hexagonal diamond Si by DFT-LDA → modulus of rigidity (Hill average) 64.77 GPa, isotropic Young's modulus in the Voigt–Reuss–Hill (VRH) scheme 158.9 GPa, elastic tensor component C11 194.4 GPa, elastic tensor component C12 54.50 GPa, elastic tensor component C13 37.67 GPa; vs lab value: Si (Fd-3m): shear modulus 68.1 GPa (treated as isotropic solid); Si (phase not stated): Young's modulus 160 GPa (polycrystal, microscale structure)